Computed values

compound	space group	case	method	cleaving energy [J/m²]
GaS	R-3m	sheet, 3 layers	SevenNet-l3i5+D3(BJ) (machine-learned potential)	0.31
trigonal MoSeTe	P-3m1	two-dimensional crystal, 2-layer slab	PET-MAD-S 1.6+D3(BJ) (machine-learned potential)	0.47
Janus SnSSe	P3m1	sheet, 1 layer	r²SCAN+D3(BJ)	0.29
hexagonal WS2	P63/mmc	two-dimensional crystal, 2-layer slab	PBE+D3(BJ)	0.58
orthorhombic Ti2N2FBr	Pmm2	two-dimensional crystal, thickness 1 layer	SevenNet-0+D3(BJ) (machine-learned potential)	0.35
trigonal TiS2	P-3m1	two-dimensional crystal, 2-layer slab	DFT-LDA	0.38
rhombohedral Bi2SSeTe	R3m	two-dimensional crystal, thickness 1 layer	PET-OMat-S+D3(BJ) (machine-learned potential)	0.35
trigonal HfSeTe	P3m1	two-dimensional crystal, 2-layer slab	PBE+D3(BJ)	0.48
monoclinic In4TeSSe2	Cm	two-dimensional crystal, thickness 1 layer	PET-OMat-S+D3(BJ) (machine-learned potential)	0.30
BN	P-6m2	sheet, 2 layers	DFT-LDA	0.16
monoclinic Mo2SSe2Te	P21/m	two-dimensional crystal, thickness 1 layer	r²SCAN+D3(BJ)	0.39
AlSe	C2/m	sheet, 4 layers	r²SCAN+D3(BJ)	0.24